DFT results

PdPb₂, (100)-oriented film, about 14 Å thick, with indium in place of the outermost lead
functional: LDA
work function φ: 4.2 eV

TaRh₃ in P6₃/mmc, #194, (0001) surface, thickness t = 19.9 Å
functional: PBEsol
work function φ: 5.1 eV

Sr₂TeH₂ in I4/mmm, #139, (100) surface, thickness t = 10.3 Å
functional: r2SCAN
work function φ: 2.9 eV

inverse trirutile WV₂O₆, (001) surface, thickness t = 12.9 Å
functional: r2SCAN
work function φ: 3.8 eV